First-principles data

HSE predicts that Hg2PbTe4Zn [R3m] (same cell size and shape as CdHg2ZnTe4) has a calculated bandgap energy of 0.8 eV.